Si(111) whose top-layer Si atoms each carry one H, etch step (*Si)GeH(OH)2 + H2O(g) → *SiH + GeH(OH)3(g) (H2O breaking the last Ge-Si back bond), surface area of 1.15 nm² per cell; transition-state theory on HSE06-D3(BJ)//r²SCAN+rVV10 (remark: r2SCAN+rVV10 missed its lab check on barriers); log10 of the reaction rate per free site (s⁻¹) from the gas at 1 Torr and 25 °C: -21.8; log10 of the reaction rate per free site (s⁻¹) from the gas at 1 Torr and 250 °C: -11.6; log10 of the reaction rate per free site (s⁻¹) from the gas at 1 Torr and 600 °C: -6.1; log10 of the first-order rate constant in s⁻¹ for reaction of the adsorbed reactant at 25 °C: -16.6; log10 of the first-order rate constant in s⁻¹ for reaction of the adsorbed reactant at 250 °C: -4.2; log10 of the first-order rate constant in s⁻¹ for reaction of the adsorbed reactant at 600 °C: 2.3